DFT results

## wet-chemical scission of the zirconium silicate model compound SiF3–OZr(OH)3 at its Si–O linkage by F⁻ in aqueous medium, 3 additional explicit water molecules, 1 M etchant, associative mechanism
r²SCAN-D4/SMD//B3LYP-D4 results
remark: this method missed its lab check; includes the metal's uptake of water; the metal may hold too few waters; forms with a further bridge, which can be much lower, were left out
relative Gibbs energy of the pre-reactive complex (25 °C, separated reactants as zero): -34.7 kJ mol⁻¹
Gibbs energy of activation Δ‡G for TS1 measured from the isolated reactants (formation of the Si-F bond, 25 °C): -31.4 kJ mol⁻¹
relative Gibbs energy of intermediate 1 (adduct, 25 °C, separated reactants = 0): -50.5 kJ mol⁻¹
ΔG(separated reactants → TS2) at 25 °C with 2 H transfers in TS2: -25.5 kJ mol⁻¹
ΔG of the second intermediate vs. separated reactants (adduct, 25 °C): -35.6 kJ mol⁻¹
third transition-state free energy at 25 °C for silicon–oxygen bond formation with hydrogen transfer, referenced to infinitely separated reactants: -15.3 kJ mol⁻¹

## CH3CH(CH3)OH adsorbate on Ir(111) precovered with acetylacetonate (acac) at an areal density of 3.1 nm⁻², 1.61 nm² cell, acac: acetylacetonate
r²SCAN+rVV10//rev-vdW-DF2 results
remark: the same calculation in rev-vdW-DF2 missed its lab check on clean surfaces; the layer has a lower arrangement that the search missed; the search may have missed a lower arrangement of the layer; the clean surface's cell may differ in width; it binds differently on the clean surface
adsorption energy penalty vs. the clean surface (positive = weaker binding): 0.29 eV

## aqueous H2O2 oxidation, with HCl participating, of the Si–Ge bond in a cluster mimicking SiGe (SiH3-GeH3), concerted oxidation pathway, 3 extra explicit waters, 1 mol L⁻¹ pre-associated etchant
r²SCAN-D4/SMD//B3LYP-D4 results
remark: this method missed its lab check; the change with temperature is unreliable; ωB97M-V's barriers for Ge and SiGe are far above those from measured etch rates
log10 of the Eyring rate constant per bond (s⁻¹) at 80 °C and 1 M preassociated etchant: -2.9

## ordered Hf0.5Zr0.5O2 in #7, complex of Y replacing Zr and an O vacancy, O site, CN = 1 Hf + 2 Zr, ⟨d⟩ = 2.11 Å, M = 1 μB (q = -2) and 0 μB (q = -3)
HSE06 results
remark: one charge is never the lowest (negative U); the pair isn't bound at some charges; such barriers missed their lab check, and real ones can be far lower
classical e⁻ capture barrier (CCD curve crossing, q_initial = -2): 0.06 eV
Marcus electron-capture barrier, q = -2: 0.06 eV

## hexagonal rhenium in #194, Na on a lattice site
RPBE on r²SCAN geometries results
remark: not checked against measurements
E_sol(Na) vs. bulk Na: 4.14 eV

## aqueous-phase scission of the scandium–nitrogen bond in ScCl2(H2O)-NHSc(OH)2(H2O) (a molecular model for ScN) by HCl, 3 more waters included explicitly, 1 mol dm⁻³ etchant with its components already associated, metal first takes up the new ligand
LC-ωPBE-D3(BJ)/SMD//B3LYP-D4 results
remark: this method missed its lab check; the change with temperature is unreliable; the metal has fewer neighbors than in many solids, so may react far more easily than its film; the metal may hold too few waters; ωB97M-V's barriers on metals are below measured ones; forms with a further bridge, which can be much lower, were left out
log10 of the Eyring rate constant per bond (s⁻¹) at 80 °C and 1 M preassociated etchant: 2.9

## SiO2(101) (α-cristobalite, 4.9 single silanols/nm²), those unreacted O-H bonds that were held in place (1 per cell) around the step O-MoOCl3* + H → O-MoOCl2* + HCl (earlier: MoOCl4 binds at O-H and loses Cl as HCl), lateral cell size 1.6 nm²
finite-field PBEsol results
remark: not checked against measurements; each bond is taken as a local mode
integrated molar absorption coefficient summed over their IR stretching bands (before the step, field normal to the surface): 8 km/mol

## zinc-blende GaP in F-43m, Au on Ga's site, charge -1, spin 1/2, about Cs symmetry, nucleus: Au with 4 P at 2.40 to 2.42 Å, part of the defect, 2.42 Å from the atom with the most spin
HSE06 results
remark: transition-metal guests' couplings missed their lab check; the orbital term is left out, and may be large
¹⁹⁷Au isotropic hyperfine coupling constant: -49.8 MHz
¹⁹⁷Au anisotropic hyperfine coupling b (A∥ = a + 2b): 15.4 MHz